compound  symmetry  case  theory  remark  harmonic average of the effective mass of holes over crystal directions [mₑ]
C3H6N8  No. 2  +1% biaxial strain in the (001) plane  r2SCAN+D4  doubtful  2.980
C7H6N4Te  No. 2  -  optB88-vdW  doubtful  2.755